Calculated properties

We ran PBEsol on B2 RuTi (6 GPa) and found that its N(E) within ~0.2 eV of E_F is 0.253 states/eV per atom, its mean Fermi speed is 7.554 10⁵ m/s and its m.p. is 2714 K. Experiment gives RuTi (CsCl, Pm-3m) at ambient pressure a melting point of 2130 °C (congruent).